Task: estimate the r2SCAN with semicore states result for an O atom (bonded to 2 Ga and 1 Zn at 1.82 to 1.94 Å) in a-In–Ga–Zn–O with cation ratio In:Ga:Zn = 1:4:1 (defect-free, quenched sample 7) (remark: such values missed their lab check; a learned potential made the glass).
Answer: quadrupole coupling C_Q of ¹⁷O 5.66 MHz

Q: What does r2SCAN give for an O atom (bonded to 3 Ga and 1 Zn; to 2 Ga and 1 Zn without the defect; 3.94 Å from the defect) at an O vacancy (charge +2; the missing O was bonded to 2 Ga and 1 Zn; nearest metals Ga at 1.9 Å, Ga at 2.1 Å, Zn at 2.5 Å, Ga at 3.4 Å and Ga at 3.5 Å) in amorphous Ga-Zn-O with Ga:Zn = 2:1 (remark: such values missed their lab check; a learned potential made the glass)?
A: The quadrupole coupling C_Q of ¹⁷O is 3.87 MHz and the field-gradient asymmetry η is 0.19.

Q: What does LAK on r2SCAN geometries give for an O atom (bonded to 3 In; 3.31 Å from the defect) (the lower in coupling of 2 such) at interstitial H (charge +1; as a hydroxyl; nearest metals In at 2.7 Å, In at 2.7 Å, In at 2.7 Å, In at 3.2 Å and In at 3.8 Å) in amorphous form of In2O3 (remark: such values missed their lab check; a learned potential made the glass; the structure isn't a minimum in HSE06; the sign means little, as η is near 1)?
A: The quadrupole coupling C_Q of ¹⁷O is 3.66 MHz.

Task: estimate the r2SCAN result for an O atom (bonded to 1 In and 2 Ga; to 1 In and 1 Ga without the defect; 2.79 Å from the defect) at an O vacancy (charge +2; the missing O was bonded to 4 Ga; nearest metals Ga at 2.2 Å, Ga at 2.3 Å, Ga at 3.1 Å, Ga at 3.1 Å and Ga at 3.1 Å) in amorphous In-Ga-O with In:Ga = 1:5 (remark: such values missed their lab check; a learned potential made the glass; includes a lasting rearrangement of the glass).
Answer: quadrupole coupling C_Q of ¹⁷O 6.63 MHz and field-gradient asymmetry η 0.29

Task: estimate the r2SCAN result for an O atom (bonded to 1 In, 1 Ga and 2 Zn; 3.15 Å from the defect) at an O vacancy (charge 0; the missing O was bonded to 2 In and 2 Zn; nearest metals In at 1.3 Å, Zn at 2.1 Å, In at 2.4 Å, Zn at 3.1 Å and Zn at 3.1 Å) in a-In–Ga–Zn–O with cation ratio In:Ga:Zn = 2:1:3 (remark: such values missed their lab check; a learned potential made the glass).
Answer: quadrupole coupling C_Q of ¹⁷O 2.51 MHz and field-gradient asymmetry η 0.55

Q: What does LAK on r2SCAN geometries give for an O atom (bonded to 4 In at 2.18 to 2.25 Å) in amorphous In-Zn-O with In:Zn = 1:2 (defect-free, quenched sample 5) (remark: such values missed their lab check; a learned potential made the glass)?
A: The quadrupole coupling C_Q of ¹⁷O is 1.79 MHz.

Q: What does r2SCAN give for an O atom (bonded to 2 In and 1 Ga; 1.69 Å from the defect) at interstitial H (charge -1; as a hydroxyl; nearest metals Ga at 2.5 Å, Zn at 2.7 Å, Ga at 2.8 Å, Zn at 2.9 Å and In at 2.9 Å) in amorphous In-Ga-Zn oxide (In:Ga:Zn = 1:3:6) (remark: such values missed their lab check; a learned potential made the glass; metals trap two of the electrons, and in HSE06 such forms are almost never as stable as charge +1; includes a lasting rearrangement of the glass)?
A: The quadrupole coupling C_Q of ¹⁷O is 3.50 MHz and the field-gradient asymmetry η is 0.80.

Q: What does r2SCAN give for an O atom (bonded to 1 In, 2 Ga and 1 Zn; 3.38 Å from the defect) at an O vacancy holding one H (charge -1; as H on metal; the missing O was bonded to 2 In, 1 Ga and 1 Zn; nearest metals Ga at 1.6 Å, In at 2.1 Å, In at 2.2 Å, Zn at 2.9 Å and Zn at 3.0 Å) in amorphous In-Ga-Zn oxide (In:Ga:Zn = 3:2:1) (remark: such values missed their lab check; a learned potential made the glass; it may ionize in a larger cell; metals trap two of the electrons, and in HSE06 such forms are almost never as stable as charge +1; the sign means little, as η is near 1)?
A: The quadrupole coupling C_Q of ¹⁷O is 1.39 MHz and the field-gradient asymmetry η is 0.95.

Q: What does LAK on r2SCAN geometries give for an O atom (bonded to 3 Ga; 3.33 Å from the defect) (the higher in coupling of 2 such) at an O vacancy holding one H (charge +1; as H on metal; the missing O was bonded to 3 Ga; nearest metals Ga at 1.8 Å, Ga at 2.1 Å, Ga at 2.4 Å, Ga at 3.2 Å and Ga at 3.5 Å) in amorphous Ga2O3 (remark: such values missed their lab check; a learned potential made the glass)?
A: The quadrupole coupling C_Q of ¹⁷O is 4.70 MHz.

Task: estimate the r2SCAN result for an O atom (bonded to 1 In and 2 Ga; 3.84 Å from the defect) at interstitial H (charge +1; as a hydroxyl; nearest metals Ga at 2.3 Å, In at 2.6 Å, In at 2.8 Å, Ga at 3.1 Å and In at 3.2 Å) in a-In–Ga–Zn–O with cation ratio In:Ga:Zn = 2:1:1 (remark: such values missed their lab check; a learned potential made the glass; includes a lasting rearrangement of the glass).
Answer: quadrupole coupling C_Q of ¹⁷O 6.05 MHz and field-gradient asymmetry η 0.64

Task: estimate the HSE06 on r2SCAN geometries result for an O atom (bonded to 1 In and 2 Ga; 3.36 Å from the defect) at an O vacancy holding one H (charge +1; as H on metal; the missing O was bonded to 3 In and 1 Ga; nearest metals In at 2.5 Å, In at 2.5 Å, In at 2.7 Å, Ga at 2.7 Å and In at 3.0 Å) in amorphous In-Ga-O with In:Ga = 1:1 (remark: such values missed their lab check; a learned potential made the glass; includes a lasting rearrangement of the glass).
Answer: quadrupole coupling C_Q of ¹⁷O 4.95 MHz

Task: estimate the LAK on r2SCAN geometries result for an O atom (bonded to 3 In and 1 Zn; 2.38 Å from the defect) at an O vacancy (charge +2; the missing O was bonded to 2 In, 1 Ga and 1 Zn; nearest metals In at 1.9 Å, Ga at 2.0 Å, In at 2.6 Å, In at 2.9 Å and Zn at 3.2 Å) in a-In–Ga–Zn–O with cation ratio In:Ga:Zn = 3:1:2 (remark: such values missed their lab check; a learned potential made the glass; includes a lasting rearrangement of the glass).
Answer: quadrupole coupling C_Q of ¹⁷O 0.82 MHz